Computed values

We ran HSE06 on r2SCAN geometries on an O atom (bonded to 1 In, 1 Ga and 2 Zn at 1.88 to 2.45 Å) in amorphous InGaZnO4 (cooled at 270 K/ps) (defect-free, quenched sample 1) (remark: such values missed their lab check; a learned potential made the glass) and found that its nuclear quadrupole coupling constant C_Q of ¹⁷O is 5.67 MHz.